r2SCAN+rVV10 predicts that C12H9ClN4OS (space group P-1, #2) has a ΔH_f of -0.08 eV per atom.

DFT-r2SCAN predicts that YCu3Si2 (space group C2/m) has a ΔH_f of -0.47 eV per atom.

DFT-r2SCAN gives Cs3Na2ScF9 (space group P-3m1) a ΔH_f of -3.16 eV per atom.

DFT-r2SCAN predicts that RbBrF2 (space group R-3m, #166) has a ΔH_f of -1.87 eV per atom.

DFT-r2SCAN predicts that BaPd2AsP (space group I4/mmm) has a ΔH_f of -0.86 eV per atom.

r2SCAN+rVV10 gives CaCeI6 (space group C2/c, #15) a ΔH_f of -1.48 eV per atom.

DFT-r2SCAN predicts that NbO2 (space group P2/c, #13) has a ΔH_f of -2.71 eV per atom. As measured, NbO2 (I41/a) has a formation enthalpy of -812 kJ/mol, or -2.81 eV/atom (298 K).

r2SCAN+rVV10 gives C10H23NO4 (space group P-1, #2) a ΔH_f of -0.37 eV per atom.

DFT-r2SCAN gives Sc3Pt4In (space group Pmma) a ΔH_f of -1.16 eV per atom.

DFT-r2SCAN predicts that HfTiFe2Ir2Ga2 (space group P-4m2, #115) has a ΔH_f of -0.56 eV per atom.

DFT-r2SCAN predicts that LaNiPdGa (space group P-3m1, #164) has a ΔH_f of -0.67 eV per atom.

DFT-r2SCAN gives Na2HoBiS4 (space group P2/m) a ΔH_f of -1.51 eV per atom.